Calculations on gaseous LaCp2H (name: bis(cyclopentadienyl)hydridolanthanum) with binary-encounter-Bethe (BEB) theory on G0W0 levels//ωB97X-D3(BJ) (remark: not checked against measurements) yield a peak total electron-impact ionization cross section of 31.3 Å² and an electron energy at the peak of the ionization cross section of 68 eV.
Calculations on gaseous W(N2) (name: (dinitrogen)tungsten) with binary-encounter-Bethe (BEB) theory on G0W0 levels//ωB97X-D3(BJ) (remark: not checked against measurements; a ground state's spin is unsure) yield a peak total electron-impact ionization cross section of 10.7 Å² and an electron energy at the peak of the ionization cross section of 60 eV.